Calculated properties

Compound, Symmetry, Theory, Result
PbCdSSe, "R3m, rhombohedral", PBEsol, theoretical density 7.480 g/cc; average nearest-neighbor distance 2.816 Å; unit-cell edge length a 4.077 Å; lattice parameter c 19.93 Å; average of the 6 shortest interatomic distances from the Cd site 2.785 Å
Ga₂AlAs₃, "P6₃mc, hexagonal", PET-MAD-S 1.6 (machine-learned potential), enthalpy of formation -0.5 eV atom⁻¹